First-principles data

SrCa2PbTe4 in P2/m
functional: r2SCAN
remark: without LO-TO splitting
highest zone-center phonon: 189 cm-1